r²SCAN+rVV10 gives defect chalcopyrite Ga2MnSe4 a modulus of elasticity in shear of 22 GPa and a modulus of elasticity of 56 GPa.

r²SCAN+rVV10 predicts that Nb2W3S2 [I4/mmm] has a volume per atom of 16.5 Å^3/atom.

DFT (r2SCAN) predicts that AuInPb [R-3m] has a formation enthalpy of -0.16 eV atom⁻¹.

DFT (r2SCAN) predicts that Li2InAlF6 [P63] has a volume per atom of 14.6 Å^3/atom.